Simulation summary

* surface-hydroxylated m-HfO2(-111) (2.3 OH_t and 2.3 OH_br per nm²), surface Hf atom (bonded to 6 O, and to O of the adsorbate; 1.5 Å below the adsorbate-free surface's top heavy atom) beside the adsorbed product of the step O-ZnEt* + H2O → O-Zn(OH)* + C2H6 (earlier: ZnEt2 binds at O-H and loses Et as C2H6), surface concentration Γ = 0.76 nm⁻²: r2SCAN on r2SCAN+rVV10 geometries (remark: the product may have lower forms) Bader atomic charge q(Hf) in the electronic ground state 2.66 e, net Bader charge of the core-ionized hafnium atom, core-hole charge included 2.80 e